Simulation summary

amorphous SiO2 with 4.1 OH per nm², etch step (*O)Si(OH)3 + H2O(g) + NH3(g) → *OH + NH3(g) + Si(OH)4(g) (H2O breaking the last Si-O back bond, with NH3 as the proton's relay; once the site has reacted with 2 H2O), at the Si that starts bonded to O at 1.60, O at 1.61, O at 1.63 and O at 1.64 Å, whose 1.63 Å bond breaks, 1.45 nm² cell by HSE06-D3(BJ)//r2SCAN+rVV10 with a CCSD(T) cluster correction (remark: r2SCAN+rVV10 missed its lab check on barriers; a higher saddle may lie on the way; one patch of a glass that a learned potential made; one site of one small amorphous model; the reference surface relaxed to a lower form; the surface is metastable, as it has a lower form) => Ea (from the adsorbed state) 1.34 eV, ΔE‡ measured from the separated reactants 0.01 eV, activation barrier in the backward direction from an intermediate 1.05 eV, max(E_later − E_earlier) over all pairs of states on the reaction pathway, desorption included 2.29 eV
Si0.5Ge0.5(100)-2×1 with one Cl saturating the dangling bond of each dimer atom, etch step H(g) → H (on the site's neighbour Si), with the surface's Ge-Si parted (the first reaction of H• near the Ge-Si back bond of (*Si)2(*SiCl)GeCl), near the site: one Si that starts bonded to Si at 2.34, Ge at 2.39, Ge at 2.40 and Ge at 2.40 Å, 1.22 nm² cell by r2SCAN+rVV10 (remark: this method missed its lab check on barriers; another bond may react more easily; one random arrangement of the alloy; semilocal DFT tends to lower or remove radicals' barriers; the saddle may be that of another motion) => Ea (from the adsorbed state) 0.01 eV, ΔE‡ measured from the separated reactants -0.07 eV, backward activation energy Ea,b 1.14 eV, overall activation energy (maximum energy increase from any state to any subsequent state) 0.01 eV
H-terminated Si(100)-(2×1) with one H per dimer atom, reaction Si-H* + WCl5 → Si-WCl4* + HCl (ligand exchange on a hydrogen-ended surface), simulation cell of area 1.18 nm² by HSE06-D3(BJ)//r2SCAN+rVV10 (remark: not checked against measurements) => activation energy Ea measured from the adsorbed state 0.98 eV, E(TS) − E(separated reactants) -0.08 eV, reverse activation energy relative to the adsorbed products 0.42 eV, overall barrier Eb (biggest climb from any state to a downstream state, up to and including desorption) 0.98 eV
β-phase Si3N4(0001) at coverages of 6.0 NH2 nm⁻² and 6.0 NH nm⁻², reaction Si-N-H* + BCl3 → Si-N-BCl2* + HCl (next cycle's ligand exchange; following N-H* + SiCl4 → N-SiCl3* + HCl and then N-SiCl3* + NH3 → N-SiCl2(NH2)* + HCl and then N-SiCl2(NH2)* + NH3 → N-SiCl(NH2)2* + HCl and then N-SiCl(NH2)2* + NH3 → N-Si(NH2)3* + HCl; the grafted Si is bonded to one NH of the surface), simulation cell of area 1.50 nm² by rev-vdW-DF2//r2SCAN+rVV10 (remark: r2SCAN+rVV10 missed its lab check on barriers) => activation energy Ea measured from the adsorbed state 0.97 eV, E(TS) − E(separated reactants) -0.73 eV, reverse activation energy relative to the adsorbed products 0.15 eV, overall barrier Eb (biggest climb from any state to a downstream state, up to and including desorption) 1.11 eV
H-terminated Ge(100)-(2×1) (one H per dimer atom), etch step (*Ge)2Ge(OH)2 + HF(g) → (*Ge)GeF(OH)2 + *GeH (HF breaking the Ge-Ge back bond; once the site has reacted with 1 H2O), in-plane cell area of 1.28 nm² by HSE06-D3(BJ)//r2SCAN+rVV10 (remark: r2SCAN+rVV10 missed its lab check on barriers) => Ea (from the adsorbed state) 2.06 eV, ΔE‡ measured from the separated reactants 1.53 eV, backward activation energy Ea,b 1.54 eV
mono-H-terminated diamond(100)-(2×1) with one H per dimer atom, etch step (*C)2(*CH)CH + HF(g) → (*C)2(*CH)CF + H2(g) (HF replacing H), in-plane cell area of 1.01 nm² by r2SCAN+rVV10 (remark: this method missed its lab check on barriers) => Ea (from the adsorbed state) 3.92 eV, ΔE‡ measured from the separated reactants 3.74 eV, reverse activation energy relative to the adsorbed products 3.15 eV, max(E_later − E_earlier) over all pairs of states on the reaction pathway, desorption included 3.92 eV